Computed values

Within LAK, InSbSeTe2 (space group R3m) (remark: doubtful: it includes the strain energy of another functional's geometry) is found to have an E_f of -0.25 eV atom⁻¹.

rosiaite (lead metaantimonate) was studied in SevenNet-0 (machine-learned potential), where its E_f equals -1.47 eV atom⁻¹.

Within GGA-PBE, ScCdInO4 (space group R3m) (remark: doubtful: it includes the strain energy of another functional's geometry) is found to have an E_f of -2.08 eV atom⁻¹.

Mg2ZnO3 (space group Immm) was studied in SevenNet-0 (machine-learned potential), where its E_f equals -2.27 eV atom⁻¹.

Within SevenNet-0 (machine-learned potential), GeSiO4 (space group P21) is found to have an E_f of -2.25 eV atom⁻¹.

Within r²SCAN, ZrSn2GeO8 (space group I-4) (remark: doubtful: it includes the strain energy of another functional's geometry) is found to have an E_f of -2.23 eV atom⁻¹.

K6Au2Si3Ge5 (space group Pm) was studied in PET-MAD-S 1.6 (machine-learned potential), where its E_f equals -0.26 eV atom⁻¹.

A two-dimensional (2D) nanosheet of BiSb5Se3Te6 (space group Cm) (thickness 1 layer) was studied in PBE+D3(BJ), where its E_f equals -0.12 eV atom⁻¹.

Within AM05, Cs5Ca2As3 (space group I4/mmm) is found to have an E_f of -0.68 eV atom⁻¹.

Within GGA-PBEsol, NiRu3GeSi (space group Pmn2_1) is found to have an E_f of -0.28 eV atom⁻¹.

Within PET-OMat-S (machine-learned potential), Ni3Ga4 (space group C2/m) is found to have an E_f of -0.27 eV atom⁻¹.

Within optB86b-vdW, Sn2PbO4 (space group P42/mbc) (remark: doubtful: it includes the strain energy of another functional's geometry) is found to have an E_f of -1.30 eV atom⁻¹.

Ru2CoPtAl4 (space group P4/mmm) was studied in BLYP (remark: doubtful: it includes the strain energy of another functional's geometry), where its E_f equals -0.71 eV atom⁻¹.

HfTh3Pd12 (space group P-3m1) was studied in r²SCAN, where its E_f equals -0.93 eV atom⁻¹.

Hf5Zr3C2N6 (space group Pm) was studied in r²SCAN, where its E_f equals -1.81 eV atom⁻¹.

Within GGA-PBE, BeMgO2 (space group P3m1) is found to have an E_f of -2.53 eV atom⁻¹.

Within revPBE+D3(BJ), Sn3Se5S (space group R3) (remark: doubtful: it includes the strain energy of another functional's geometry) is found to have an E_f of -0.43 eV atom⁻¹.

Within SevenNet-l3i5 (machine-learned potential), MoWMn2Co4P4 (space group Pm) is found to have an E_f of -0.61 eV atom⁻¹.

Within PBEsol+D3, ordered GaP0.5As0.5 (space group C2/m) is found to have an E_f of -0.23 eV atom⁻¹.

Within GGA-PBEsol, Pd5PtGe3 (space group Amm2) is found to have an E_f of -0.56 eV atom⁻¹.

Y2ScInF12 (space group I-42m) was studied in SevenNet-l3i5+D3(BJ) (machine-learned potential), where its E_f equals -3.69 eV atom⁻¹.

Hf7TiC5 (space group Cm) was studied in GGA-PBEsol, where its E_f equals -0.82 eV atom⁻¹.

Sn2GeSe6 (space group C2/m) was studied in MACE-MPA-0+D3(BJ) (machine-learned potential), where its E_f equals -0.33 eV atom⁻¹.

Cd2Zn2SiGeS8 (space group C2/m) was studied in GGA-PBE, where its E_f equals -0.45 eV atom⁻¹.